Tl2NbBr6 (P21/c)
functional: r²SCAN+rVV10
nearest-neighbour bond length d(Nb–Br): 2.54 Å
nearest-neighbour bond length d(Tl–Br): 3.30 Å

Ga2BiSb (P-4m2)
functional: r²SCAN+rVV10
K_0: 50 GPa

Pd6Pt2Sb (Immm), 121Sb Mössbauer spectrum
functional: DFT (r2SCAN)
Sb Mössbauer isomer shift with respect to InSb: 1.55 mm/s
Mössbauer quadrupole coupling of antimony: -2.17 mm/s
V_zz at the Sb nucleus: 4.94 ×10²¹ V/m²
asymmetry parameter η of the Sb EFG tensor: 0.36

Sr3SbAs (P21/c)
functional: hybrid DFT (HSE06)
calculated smallest valence-to-conduction band separation at the same k-point: 1.13 eV
calculated band-gap energy (incl. SOC): 1.10 eV
calculated smallest same-k valence-to-conduction gap with SOC: 1.10 eV